With r2SCAN on HSE06 geometries, we obtain for Mg on Ga's site next to Zn on Ga's site in zinc-blende GaP (F-43m) (charge -1, spin 1/2, about Cs symmetry, nucleus: P with 3 Ga at 2.33 to 2.35 Å and 1 Mg at 2.48 Å, 4.05 Å from the atom with the most spin) (remark: probably depends on the cell's size) a net unpaired spin inside the atomic Voronoi polyhedron of 0.048 electrons.

With PBEsol on HSE06 geometries, we obtain for B on Ga's site next to Mn on Ga's site in wurtzite GaN (P63mc) (charge 0, spin 2, about C1 symmetry, nucleus: Ga with 4 N at 1.95 to 1.96 Å, 3.18 Å from the atom with the most spin) a net unpaired spin inside the atomic Voronoi polyhedron of 0.011 electrons.

Calculations on Au on Si's site next to interstitial vanadium (V, which isn't a vacancy) in diamond cubic Si (Fd-3m) (charge 0, spin 1, about C3v symmetry, nucleus: Si with 4 Si at 2.33 to 2.36 Å, 4.79 Å from the atom with the most spin, mean of 3 alike) with HSE06 yield a net unpaired spin inside the atomic Voronoi polyhedron of 0.005 electrons, a s contribution to the site's PAW-sphere spin magnetisation of 0.003 electrons, an atomic p spin population ρp (PAW sphere) of -0.002 electrons and a Nd↑ − Nd↓ in the atom's PAW sphere of 0.001 electrons.

With PBEsol on HSE06 geometries, we obtain for N on C's site next to Ti on Si's site in 4H-SiC (P63mc) (4H polytype, charge 0, spin 1/2, on the hexagonal site of C and the quasi-cubic site of Si, about Cs symmetry, nucleus: Si with 4 C at 1.85 to 1.91 Å, 3.22 Å from the atom with the most spin) a net unpaired spin inside the atomic Voronoi polyhedron of 0.013 electrons.